According to WC, C2 Hf1 Si1 in P6_3mc has an electron effective mass m* of 0.30 m_e.
According to PBE, Mo1 Te4 W1 in Pmmn (under uniaxial strain of -1.5% in the [001] direction) has an electron effective mass m* of 0.53 m_e.
At the PBE level, LiBiCl4 in C2/m shows an electron effective mass m* of 0.76 m_e.
At the vdW-DF-cx level, Bi2FeAlO6 in R3 (remark: not the ground state; doubtful) shows an electron effective mass m* of 4.53 m_e.
According to PW91, CsMgCl3 (cesium magnesium chloride) in R-3m has an electron effective mass m* of 0.42 m_e.
At the r²SCAN level, AuBr in I41/amd (at 2 GPa) shows an electron effective mass m* of 0.69 m_e.
At the PBEsol level, As1 In5 P4 in R3m (remark: doubtful: the gap is so narrow that the bands may be inverted) shows an electron effective mass m* of 0.03 m_e.
According to LDA, TiCl4 (titanium tetrachloride) in P2/c (remark: doubtful) has an electron effective mass m* of 3.42 m_e.
At the PW91 level, As1 Ga2 P1 in P-4m2 shows an electron effective mass m* of 0.05 m_e.
At the optB88-vdW level, Mg6 S1 Se5 in R3 shows an electron effective mass m* of 0.20 m_e.
At the r²SCAN level, H3 K1 Mn1 in Pm-3m shows an electron effective mass m* of 1.39 m_e.
At the PW91 level, Ge5 N8 Si1 in R-3m shows an electron effective mass m* of 0.32 m_e.
According to PBE, Al5 As2 P1 Sb2 in Cm has an electron effective mass m* of 0.37 m_e.
At the PBEsol level, a 2D slab of Pb2 S5 Sc2 shows an electron effective mass m* of 0.78 m_e.
According to PBE, Al4 B3 P7 in Cm (+0.5% biaxial strain parallel to (001)) (remark: doubtful) has an electron effective mass m* of 0.34 m_e.
At the LDA level, WMoSe4 in P-6m2 shows an electron effective mass m* of 0.47 m_e.